tetragonal ordered Sn0.2Si0.8C (I-4m2, tetragonal) by r2SCAN (remark: without LO-TO splitting) -> highest Γ-point phonon frequency 894 1/cm
HfWS2Te2 (P3m1) by TM (remark: doubtful: it includes the strain energy of another functional's geometry) -> formation energy -0.71 eV per atom
rhombohedral Ba3GeS4O (R3m, rhombohedral) by r2SCAN -> formation energy -1.98 eV per atom
Sn2CuO2Cl2 (C2/m) by rVV10 -> lowest zone-center optical phonon frequency (negative if imaginary) 58.27 1/cm